- CrHfSbO6 (space group P-31c, No. 163): r2SCAN+U atomic volume 11.3 Å³/atom
- Sn7Te2Cl10 (space group P1): r2SCAN+rVV10 net magnetic moment μ 0.00 Bohr magnetons per atom
- Ti3SnPo4O16 (space group C2, No. 5): r2SCANh calculated band gap E_g 3.64 eV
- TbY3O6 (space group Ia-3, No. 206): HSE (remark: 4f levels left out) calculated band gap E_g 5.61 eV
- ZrFePo (space group F-43m, No. 216): r²SCAN compression modulus 130 GPa
- Cs5KTi2O7 (space group P-1, No. 2): r²SCAN atomic volume 23.3 Å³/atom
- LiTiMoO4 (space group P4122): r2SCAN+U calculated band gap E_g 2.33 eV
- Sn2SiS4 (space group P21/c): r2SCAN+rVV10 G 11 GPa, Young's modulus E 28 GPa
- ilmenite-type magnesium metastannate (space group R-3, No. 148): DD-RSH-CAM with spin-orbit coupling calculated band gap E_g 6.03 eV [experiment: MgSnO3 (phase not stated): optical gap 3.38 eV (film, direct allowed, spray-deposited from 1:1 Mg:Sn solution, annealed at 500 C, Tauc plot)]
- Os7RhSi8 (space group R3, No. 146): r²SCAN site magnetic moment (max.) 0.24 μB, net magnetization 0.05 T, magnitude of the spin polarization at the Fermi level 87 %
- In3SnN4 (space group P-43m, No. 215): r²SCAN RMS Fermi velocity v_F,rms 6.14 10⁵ m/s, a-axis plasma frequency 3.43 eV, ω_p (E ∥ b) 3.43 eV, ħω_p,c 3.43 eV
- Tb3HfS6 (space group P21/m, No. 11): r2SCAN+rVV10 atomic volume 20.4 Å³/atom
- In4Te7Se3 (space group Pm, No. 6), gap: HSE06, wavelength: 1310, thickness: 500: r2SCAN+rVV10 calculated Kane energy at the minimum direct band gap 0.85 eV
- MgAl2Zr7N11 (space group Cm, No. 8): r²SCAN ω_p,mid/ω_p,max (principal values) 0.99, total solar absorptance of a smooth, flat surface 62 %, visible light transmission (VLT) at 200 nm film thickness 2 %, optical reflectivity at a wavelength of 555 nm 19 %, reflectance difference between polarizations at 555 nm 15 points
- Y2GaSiI2 (space group P3m1, No. 156): r2SCAN, for the best-conducting or the mean polarisation (remark: above a zero of ε1 at 0.87 eV that is too damped to count) lowest plasmon energy (best-conducting or mean polarization) 15.68 eV
- LaTe3S (space group P4/nmm, No. 129): r2SCAN+rVV10 atomic volume 29.9 Å³/atom
- TaSe2 (space group R-3m): r2SCAN, for the best-conducting or the mean polarisation (remark: above a zero of ε1 at 2.38 eV that is too damped to count) lowest plasmon energy (best-conducting or mean polarization) 20.53 eV
- Mg2OSe (space group Pmmn, No. 59): r²SCAN density ρ 3.95 g/cc, decomposition energy ΔE_d (compound minus competing phases) 71 meV per atom, energy of cohesion 4.35 eV atom⁻¹
- CsSnBi (space group Imm2): r²SCAN compression modulus 11 GPa
- NaBi3Se5 (space group C2/m): r2SCAN+rVV10 density ρ 6.85 g/cc, decomposition energy ΔE_d (compound minus competing phases) 15 meV per atom, energy of cohesion 3.09 eV atom⁻¹
- Mg2HfIr2Ag (space group P-3m1): r²SCAN net magnetic moment μ 0.00 Bohr magnetons per atom
- MgHfZr (space group I4mm, No. 107): r²SCAN G 39 GPa, Young's modulus E 97 GPa
- PrLuTeO6 (space group I4, No. 79): r2SCAN0 ε_inf 2.93, minimum optical phonon frequency at q = 0 44 cm⁻¹, max. Gamma-point phonon frequency (incl. LO/TO splitting) 791 cm⁻¹
- YSiF (space group P4/nmm), (101) surface: r²SCAN surface energy γ 0.60 J/m²